First-principles data

According to HSE06, Sc3AlN4 (P2/m) has a calculated minimum direct band gap of 1.267 eV. According to PET-MAD-S 1.6 (machine-learned potential), tetragonal LiPdSr2 (P4/mmm) has a polycrystalline shear modulus in the Voigt-Reuss-Hill approximation of 11.94 GPa, an E_VRH of 30.55 GPa, a single-crystal elastic constant C11 of 50.52 GPa, a single-crystal elastic constant C12 of 14.45 GPa, a single-crystal elastic constant C13 of 13.12 GPa and a single-crystal elastic constant C33 of 31.29 GPa. According to r²SCAN, CuGaBr4 (I-4) has a bulk elastic modulus of 10 GPa. According to LDA, triclinic CoIrO8Sb2 (P-1) (+1.5% biaxial strain in the (010) plane) has a calculated VBM–CBM gap of 0.00 eV.